Computed values

Al$_{3}$P$_{2}$Sb (Imm2, #44)
functional: MACE-MPA-0 (machine-learned potential)
Debye temperature derived from elastic moduli: 403.3 K